Computed values

r2SCAN meta-GGA gives Sn2GaV2 in Cmce, no. 64 a bulk modulus of 100 GPa.
r2SCAN meta-GGA predicts that Fe4CaRbAs4 in P4/mmm, no. 123 has a bulk modulus of 47 GPa.
r²SCAN+rVV10 gives BiIn2Sb in I-42d, no. 122 a bulk modulus of 42 GPa.
r²SCAN+rVV10 gives YCu2ScTe4 in P2/m a bulk modulus of 50 GPa.